Calculated properties

Within r²SCAN, Ba2Pd4AuSn3 in P-4m2 is found to have a Pd–Sn nearest-neighbor distance of 2.68 Å, a Pd–Au nearest-neighbor distance of 2.76 Å and a Ba–Au nearest-neighbor distance of 3.53 Å.